Simulation summary

Si(100)-(2×1):H with one H per dimer Si atom, one impact of a neutral 50 eV Ar atom, incident 75° off normal, on a line 1.98 Å from H 1.4 Å above the top and 1.01 Å from H 1.4 Å above the top, slab at 0 K, depth measured down from the highest host atom, negative above it | r2SCAN molecular dynamics (remark: one trajectory, not a mean) | kinetic energy of the substrate at t = 234 fs 6.53 eV | kinetic energy of the substrate at t = 274.1 fs 6.24 eV
clean Ni(111), ordered monolayer of the thiol C12H26S (R-SH → RS* + ½ H2, R = dodecyl), grafting density 3.85 molecules/nm², 1 per simulation cell | r2SCAN+rVV10 on rev-vdW-DF2 geometries (remark: not checked against measurements; uncertain by about 0.2 μB) | adsorption-induced change in the spin magnetic moment of the ferromagnetic slab -0.3 μB per molecule